Q: What does optB88-vdW//r²SCAN+rVV10 give for the reaction Hf(NMe2)4 → HfC8H24N4(H)* (in which the surface's O-H bond parts, with what it took from the surface in brackets; Hf(NMe2)4 = tetrakis(dimethylamido)hafnium) at a full inhibitor layer of methanethiol (bound by MeSH + OH* → CH3S* + H2O; 3.3 per nm²) on OH-terminated amorphous HfO2 (6.7 OH nm⁻²) (1.19 nm² surface unit cell) (remark: not checked against measurements; from a constrained structure, not a true saddle; one patch of a glass that a learned potential made)?
A: The TS energy relative to separated reactants is -1.37 eV and the change in transition-state energy on inhibition, inhibited minus uninhibited, most favourable site on each surface is 0.90 eV.

Task: estimate the ωB97X-D3(BJ) result for gaseous AgO (name: silver monoxide).
Answer: E_ZPE 0.031 eV and harmonic frequency 496 cm⁻¹

Task: estimate the rev-vdW-DF2 result for the TaSi2(10-12) slab with one O atom substituted at the Ta site 4.2 Å below its Si-terminated surface (structural relaxation displaces oxygen from the site) (remark: this method missed its lab check on pure metals).
Answer: substitution energy of O for Ta (O referenced to gas-phase H2O minus H2, Ta to solid Ta) 3.83 eV

Task: estimate the DD-PBE0 on HSE06 geometries result for interstitial Ti in silicon (Si) (charge +2, spin 1, about C3v symmetry, nucleus: Si with 4 Si at 2.36 to 2.47 Å and 1 Ti at 2.74 Å, 2.74 Å from the atom with the most spin, mean of 3 alike).
Answer: Voronoi spin population of the atom 0.054 electrons

Q: What does ωB97X-D3(BJ) give for the gas-phase protolysis Ni(CH2CHCH2)Cp + N2H4 → Ni(CH2CHCH2)(NH2NH) + CpH?
A: The ΔSr(T = 298 K, P = 1 bar) is 6.3 J/(mol K) and the ΔZPE of reaction is -1.9 kJ mol⁻¹.

Q: What does r2SCAN give for S on C's site in 4H-SiC in P63mc (on the hexagonal site of C, net spin 1 μB at charge +1 and 0 μB at charge 0) (remark: such barriers missed their lab check, and real ones can be far lower)?
A: The classical e⁻ capture barrier (CCD curve crossing, q_initial = +1) is 0.00 eV, the Marcus barrier height for electron trapping at the defect with charge +1 is 0.01 eV, the Eb,p (classical, CC diagram, q = 0 before capture) is 1.50 eV and the Marcus barrier for valence-band hole capture by the 0 charge state is 2.40 eV.

Task: estimate the r²SCAN+rVV10 result for one Y atom on free-standing monolayer 1H-MoSe2 with one Mo vacancy (at the transition state for passing through).
Answer: vertical distance from the sheet midplane 2.37 Å, Bader charge of Y 1.84 e, site-projected moment of Y (Hirshfeld scheme) 0.05 μ_B, net spin moment 3 μ_B, distance of closest approach between Y and Se atoms 2.57 Å and sheet deformation energy 1.44 eV

Q: What does r2SCAN give for an H atom (neighbours Ga at 1.68 Å (which has 4 O), In at 2.05 Å (5 O); nearest O at 2.49 and 2.50 Å) at an O vacancy holding two H (charge +1; as two H on metals; the missing O was bonded to 2 In, 1 Ga and 1 Zn; nearest metals Ga at 2.1 Å, In at 2.2 Å, Zn at 2.3 Å, In at 2.5 Å and Zn at 3.2 Å) in amorphous form of InGaZnO4 (remark: a learned potential made the glass; the structure isn't a minimum in HSE06; this form is never the stable one in HSE06)?
A: The Fermi contact term of the ¹H hyperfine interaction is 5 MHz, the principal ¹H hyperfine coupling constant of least magnitude is 3.6 MHz, the ¹H hyperfine coupling tensor principal component (intermediate in magnitude) is 3.7 MHz and the ¹H hyperfine interaction along the principal axis of strongest coupling is 7.7 MHz.

Task: estimate the HSE06 on r²SCAN geometries result for an extra Al atom in amorphous Sc2O3 (charge +3, mean over cells) (remark: not checked against measurements; a learned potential made the glass; a lower path may be missing).
Answer: diffusion barrier for 10 Å of travel starting at the global-minimum site 3.87 eV

Task: estimate the PBEsol result for (Zn, Si)-codoped w-Al0.67Sc0.33N with Zn on 4.17% and Si on 4.17% of cation sites (cell and ions relaxed to zero stress, single Al28Sc16Si2Zn2N48 SQS cell).
Answer: longitudinal bulk acoustic wave velocity along the c axis, open circuit 8.30 km s⁻¹

Q: What does RPBE//rev-vdW-DF2 give for the bond scission of adsorbed Mo(PF3)5 that gives Mo(PF3)4* and PF3* on the Si-terminated (110) surface of Mo3Si (remark: a ligand is bound by another atom than usual; the top lies below the separated reactants or products)?
A: The activation energy from the adsorbed reactant is -0.01 eV.

Q: What does HSE06 + Boltzmann transport with a constant relaxation time give for Heusler ScAu2In (DFT-r2SCAN optimised crystal structure) (remark: the same calculation in r2SCAN missed its lab check on Hall coefficients for a constant mean free path; the mean Hall coefficient's sign depends on the scattering that is assumed)?
A: The ordinary RH at 295 K (low-field limit, negative if electron-like) is -0.108 ×10⁻¹⁰ m³/C.

Task: estimate the PBEsol ΔSCF on r²SCAN+rVV10 geometries result for a Sn atom (in C8H26N4Sn; bonded to 4 N, and to O of the surface) of reacted Sn(NMe2)4 (turned into C8H26N4Sn (with H2 from the slab, on O)) on α-SiO2(0001) (quartz) with 9.7 geminal Si–OH groups per nm² (adsorbed at an areal density of 0.70/nm²) (remark: not checked against measurements; other products may be lower).
Answer: core-level Sn 3d5/2 binding-energy shift (relative to Sn bonded to 4 N in gaseous Sn(NMe2)4) 1.38 eV

Q: What does PBEsol give for scandium-doped wurtzite AlN (41.7% of cation sites) ((0001) film, -2% biaxial strain, one Al28Sc20N48 SQS) (remark: not checked against measurements)?
A: The longitudinal bulk acoustic wave velocity along the c axis, open circuit is 8.37 km s⁻¹.

Q: What does r²SCAN+rVV10//rev-vdW-DF2 give for the dissociation of adsorbed RuO2 into adsorbed RuO and O on O-precovered Ru(0001) (3.9 O atoms per nm²) (1.02 nm² surface supercell) (remark: the same calculation in rev-vdW-DF2 missed its lab check on clean surfaces' barriers; the layer rearranges into a higher form than its reference, and a lower one may exist; the clean surface was searched harder than the layer)?
A: The transition-state energy relative to that on the clean surface, both referenced to the gas phase is 1.20 eV.

Task: estimate the ωB97X-D3(BJ) result for RhCl3 + Al(C2H5)3 → Rh(C2H5)Cl2 + Al(C2H5)2Cl (gas-phase ligand exchange) (remark: a ground state's spin is unsure).
Answer: Rh–Cl interatomic distance for the bond that reacts in the first reactant 2.16 Å, Rh–Cl Mayer bond order in the first reactant (reacting bond) 1.09 and Rh Hirshfeld charge (first reactant) 0.47 e

Task: estimate the HSE06 on r²SCAN geometries result for a Zn atom (bonded to 4 O; 3.84 Å from the defect) at an O vacancy (charge 0; the missing O was bonded to 1 In, 1 Ga and 1 Zn; nearest metals In at 1.9 Å, Zn at 2.0 Å, Ga at 2.0 Å, Zn at 3.2 Å and Zn at 3.3 Å) in amorphous phase of In-Ga-Zn-O with 1:1:4 cation stoichiometry (remark: such values missed their lab check; a learned potential made the glass; it may ionize in a larger cell).
Answer: QCC C_Q for Zn-67 -30.6 MHz

Q: What does HSE06 on r²SCAN+rVV10 geometries give for polar orthorhombic (Pca21) Hf0.5Zr0.5O2 with Ti on 6.25% of the cation sites ((111) film at -1% biaxial strain, one quasi-random Hf15Zr15Ti2O64 cell, uniform polarization reversal with the polar and spacer layers swapping roles) (remark: not checked against measurements; may be too low, as this method's own top may lie elsewhere; another path to the same state is lower)?
A: The energy barrier for polarization reversal is 42.9 meV per formula unit.

Task: estimate the PBE0-D3(BJ) result for gaseous TaCl5(NMe3).
Answer: magnitude of the dipole moment 4.99 D, HOMO eigenvalue -8.42 eV, calculated HOMO/LUMO gap, ΔEH-L 5.27 eV, E_ZPVE 344.6 kJ mol⁻¹, S°(298 K) 519 J/(mol K) and strongest IR band position (harmonic) 355 cm⁻¹

Task: estimate the r2SCAN result for bcc Mo(100) with a flat, clean surface (159 Å² surface cell) (remark: not checked against measurements; the bare face reconstructs in this cell).
Answer: k∥-conserving fraction of electron reflection 0.89 and probability of electron reflection into another band 0.38

Task: estimate the r²SCAN+rVV10 result for Li adatom on free-standing 1L 1H-MoS2 with a MoS6 nanopore (one Mo and all six S bonded to it absent) (at the relaxed adatom position).
Answer: Bader charge of Li 0.89 e, site-projected moment of Li (Hirshfeld scheme) 0.06 μ_B, net spin moment 5 μ_B and distance of closest approach between Li and Mo atoms 3.26 Å

Q: What does HSE06 on r²SCAN+rVV10 geometries give for polar orthorhombic (Pca21) Hf0.5Zr0.5O2 with Al on 3.12% of the cation sites, Ga on 3.12% of the cation sites and compensating vacancies on 1.56% of the O sites (stress-free, one quasi-random Hf15Zr15AlGaO63 cell, uniform polarization reversal through the tetragonal structure) (remark: the tetragonal structure is distorted)?
A: The calculated E_gap (at the transition state) is 5.14 eV.

Q: What does HSE06 on r²SCAN geometries give for an In atom (bonded to 5 O at 2.09 to 2.23 Å) in amorphous In-Ga-Zn oxide (In:Ga:Zn = 10:1:1) (defect-free, quenched sample 4) (remark: such values missed their lab check, which had only other elements; a learned potential made the glass; the sign means little, as η is near 1)?
A: The QCC C_Q for In-115 is 138 MHz.

Task: estimate the r2SCAN result for an In atom (bonded to 5 O; to 6 O without the defect; 2.42 Å from the defect) at an O vacancy (charge 0; the missing O was bonded to 1 In, 1 Ga and 1 Zn; nearest metals Ga at 1.4 Å, Zn at 1.6 Å, In at 2.4 Å, Ga at 3.1 Å and In at 3.4 Å) in amorphous phase of In-Ga-Zn-O with 1:3:2 cation stoichiometry (remark: such values missed their lab check, which had only other elements; a learned potential made the glass).
Answer: QCC C_Q for In-115 -252 MHz and electric field gradient asymmetry parameter 0.81